otherwise H-covered 4H-SiC(11-20), band of the Si-H stretch of SiH bonded to three C (the higher in wavenumber of 2 such; 2 modes per cell) beside the reacting site before the step SiH4(g) → SiH3* + H* (at two bonded surface atoms (bare Si and bare C)), 1.1 nm² cell / r2SCAN+rVV10 / average length of the stretching bonds 1.485 Å / interatomic force constant along the bond axis, from the Cartesian Hessian 16.2 eV/Å²